| compound | space group | case | functional | remark | result |
|---|---|---|---|---|---|
| Si (elemental silicon) | Fd3̄m | 90° Shockley partial dislocation with an Pd interstitial, Burgers vector 1/6⟨112⟩, line along ⟨110⟩, glide plane (111), core structure: glide set, with the single-period reconstruction, one defect per 15.4 Å of line | HSE06 on r2SCAN geometries | not checked against measurements | most stable charge state at the dislocation core with the Fermi level at mid-gap 0.00 e; equilibrium charge state q in the bulk for E_F = E_VBM + E_g/2 0.00 e |
| bare monoclinic HfO2(-111) | - | surface Hf atom (bonded to 6 O, and to O of the adsorbate; 1.1 Å below the adsorbate-free surface's top heavy atom; one of 3 alike) beside the adsorbed product of the step Ti(OiPr)4 → Ti(OiPr)3* + OiPr*, coverage 0.76 per nm² | HSE06 ΔSCF on r2SCAN+rVV10 geometries | its lab check passed, but had no case like this; its calibration, in a metal, may not carry over; the product may have lower forms; less sure for a transition metal in a compound | Hf 4f7/2 binding energy (referenced to the vacuum level of the adsorbate-free surface, calibrated to one measured line) 21.53 eV |
| MFM capacitor at 0 V (ferroelectric: tetragonal P4mm PbTiO₃ (001), both electrodes: Pt (001)) | - | 17 cation planes, PbO termination, platinum (fcc) strained to fit the film, abrupt single-domain model, barium replacing every outermost cation at the top interface | PBEsol on r2SCAN+rVV10 geometries | not checked against measurements | ΔE (P_up state minus P_down state) 0.05 J m-2 |
| Li-Ta co-doped wurtzite GaN with 4.17% Li and 4.17% Ta on the cation sites | - | zero stress, single Ga₄₄Li₂Ta₂N₄₈ SQS, monodomain state | GGA-PBEsol | not checked against measurements | piezoelectric coefficient e33 0.84 C/m2; piezoelectric coefficient e31 -0.41 C/m2; piezoelectric coefficient e15 -0.27 C/m2; e31,f -0.64 C/m2 |